Simulation summary

strontium niobium oxide Sr3Nb4O12 (space group Pnma, No. 62) by DFT (r2SCAN) → G 79 GPa, Young modulus 198 GPa
Co35BO36 (space group Pm, No. 6) by r2SCAN+U → G 37 GPa, Young modulus 102 GPa
KSrCaNF2 (space group P21/m, No. 11) by DFT (r2SCAN) → G 29 GPa, Young modulus 74 GPa
barium silver tantalum oxide Ba4AgTa3O12 (space group Im-3m, No. 229) by DFT (r2SCAN) → G 66 GPa, Young modulus 171 GPa
Y5W4Mo2O26 (space group P-1) by r2SCAN+U → G 34 GPa, Young modulus 89 GPa
sodium scandium fluoride Na3ScF6 (space group R-3, No. 148) by r2SCAN+rVV10 → G 19 GPa, Young modulus 51 GPa
intermetallic Zr2Ni7 (space group C2/m, No. 12) by DFT (r2SCAN) → G 81 GPa, Young modulus 213 GPa
silver vanadium oxide Ag11V4O16 (space group P1, No. 1) by r2SCAN+U → G 13 GPa, Young modulus 36 GPa
Sn(AsO4)(OH)·H2O (space group P-1, No. 2) by DFT (r2SCAN) → G 25 GPa, Young modulus 63 GPa
Sc4InN3 (space group P63/mmc) by DFT (r2SCAN) → G 105 GPa, Young modulus 252 GPa
cesium strontium ruthenium arsenide CsSrRu4As4 (space group P4/mmm, No. 123) by DFT (r2SCAN) → G 33 GPa, Young modulus 84 GPa
hafnium titanium carbide HfTiC (space group F-43m, No. 216) by DFT (r2SCAN) → G 80.1 GPa, Young modulus 203 GPa